Simulation summary

PBEsol on HSE06 geometries gives a Tc atom occupying an Al lattice site in wurtzite aluminum nitride (space group P6_3mc, #186) (charge +2, spin 1, about C3v symmetry, nucleus: Al with 4 N at 1.86 to 1.97 Å, 3.07 Å from the atom with the most spin, mean of 3 alike) a quadrupole coupling constant C_Q(²⁷Al) of 10.3 MHz and an atomic spin population (Voronoi partitioning) of 0.012 electrons.